First-principles data

Within HSE06, a gallium dopant on an aluminum site neighboring a native nitrogen interstitial (Ga_Al–N_i) in Al1 N1 (charge +1, spin 1, about Cs symmetry, nucleus: Al with 4 N at 1.84 to 1.88 Å, 2.62 Å from the atom with the most spin, mean of 2 alike) (remark: the isotropic part lacks core polarization) is found to have a ²⁷Al principal hyperfine constant A_ii (smallest in magnitude) of 17.9 MHz, a ²⁷Al principal hyperfine constant A_ii (middle in magnitude) of 18.2 MHz and an aluminum-27 A-tensor principal value with the largest magnitude of 31.5 MHz.